Computed values

1. oxygen-vacancy–hydrogen complex near the interface of an amorphous Al<sub>2</sub>O<sub>3</sub> film on amorphous SiO<sub>2</sub>, a-Al<sub>2</sub>O<sub>3</sub> side of interface 1, d = 2.1 Å: TASK (remark: one site in one model; the defect moves or rebonds away from this site; includes a wider rearrangement of the stack; the same calculation in HSE06 missed its lab check) transition level above valence band of amorphous Al2O3 (+1/-1) 4.05 eV